DFT results

PdY2La (space group Cmcm, #63)
functional: r2SCAN meta-GGA
lanthanum electric field gradient (Vzz): -7.99 ×10²¹ V/m²
(Vxx − Vyy)/Vzz at the La site: 0.22
La quadrupolar coupling constant CQ (absolute value): 39.8 MHz
max. NQR freq. (La): 8.48 MHz
yttrium electric field gradient (Vzz): 1.52 ×10²¹ V/m²
(Vxx − Vyy)/Vzz at the Y site: 0.61